First-principles data

According to HSE12, the (110) face of In2SSe (space group Pmn21) (3.8 Å thick layer) has a theoretical band gap of 1.84 eV.